Computed values

rocksalt KH
functional: GW (G₀W₀@PBE)
calculated minimum direct band gap: 6.092 eV

FeBaO2H (space group P4/mmm)
functional: MACE-MPA-0 (machine-learned potential)
Hill-averaged shear modulus GH: 64.40 GPa
E_VRH: 163.4 GPa
single-crystal elastic constant C11: 185.9 GPa
single-crystal elastic constant C12: 102.1 GPa
single-crystal elastic constant C13: 75.59 GPa
single-crystal elastic constant C33: 182.0 GPa